Calculated properties

We ran DFT-r2SCAN on tetragonal SnTiV<sub>2</sub> (P4<sub>2</sub>/mmc, tetragonal) and found that its 5p orbital population per Sn atom (occupied states) is 3.3 and its centre of gravity of the occupied Sn 5p states with respect to the Fermi energy is -3.37 eV.
We ran r2SCAN+U on orthorhombic F<sub>6</sub>Tl<sub>2</sub>U (Immm, orthorhombic) and found that its elastic constant C<sub>11</sub> is 89.6 GPa, its elastic constant C<sub>12</sub> is 34.0 GPa, its elastic constant C<sub>13</sub> is 24.2 GPa, its elastic constant C<sub>22</sub> is 58.2 GPa, its elastic constant C<sub>23</sub> is 41.1 GPa and its elastic constant C<sub>33</sub> is 48.2 GPa.
We ran r2SCAN+U on Ba2MnF6 (P-3m1) and found that its energy offset ΔE to the next same-spin valence band is 0.00 eV.
We ran DFT-r2SCAN on rhombohedral Au<sub>2</sub>Ca<sub>3</sub> (R-3, rhombohedral) and found that its width of the energy range where the principal components of Re ε differ in sign is 0.00 eV and its average interband contribution to Im(ε) in the 800–2500 nm range is 34.